Calculated properties

SrZnGa2Sn in Imm2, (100) surface plane, t_film = 6.7 Å by HSE06 -> workfunction 4.03 eV
TaPtSe2Te2 in Pm, two-dimensional (2D) nanosheet, 1-layer slab by optB88-vdW (remark: doubtful) -> workfunction 4.46 eV
Ba2SrPd in Immm, (010) surface plane, t_film = 9.1 Å by r²SCAN+SOC -> workfunction 2.28 eV
V3Al in P4/mmm, (110) surface plane, t_film = 6.5 Å by HSE06 -> workfunction 4.64 eV